Computed values

NiFe2Cl6 in C2 was studied in r2SCAN+U+rVV10, where its energy of formation equals -1.2 eV per atom.
RuO₃ in Cmc2₁, No. 36 was studied in r2SCAN+rVV10, where its energy of formation equals -0.8 eV per atom.
Within DFT-r2SCAN, Ga₈C in C2/c, No. 15 is found to have an energy of formation of 0.1 eV per atom.
Within DFT-PBEsol, NbZrTh₂Sb₂ in Immm, No. 71 is found to have an energy of formation of -0.6 eV per atom.